| Crystal | Symmetry | Functional | ε2^inter(0.5 eV) | ε2^inter(0.75 eV) | ε2^inter(1 eV) | ε2^inter(1.25 eV) | ε2^inter(1.5 eV) | ε2^inter(2 eV) |
|---|---|---|---|---|---|---|---|---|
| YAg₆Si₂ (yttrium silver silicide) | P4/mmm, No. 123 | r²SCAN | 85 | 51 | 33 | 21 | 18 | 10 |